Calculated properties

Mg4S3Te (P3m1), (11-20) surface, 4.2 Å film by PET-OMat-S (machine-learned potential) -> γ_surf 0.32 J/m^2
Ni2PtCoSi4 (No. 11) by r2SCAN+rVV10 -> calculated band-gap energy 0.00 eV